Simulation summary

When K2NaLaF6 [P4/mbm, tetragonal] is calculated with vdW-DF-cx (remark: doubtful: it includes the strain energy of another functional's geometry), the relative energy E_rel (reference: I4/m ordering) is 40.40 meV per atom.